With r2SCAN, we obtain for Zn impurity in W (Pm3̄n, No. 223) (remark: this method missed its lab check on differences between solutes) an equilibrium activation enthalpy of vacancy-assisted diffusion, with its most stable site as the zero of energy of 6.61 eV.
Calculations on dissolved Zr in Hf (P63/mmc) with optB86b-vdW on r²SCAN geometries (remark: the same calculation in r2SCAN missed its lab check on differences between solutes) yield an equilibrium activation enthalpy of vacancy-assisted diffusion, with its most stable site as the zero of energy of 3.22 eV.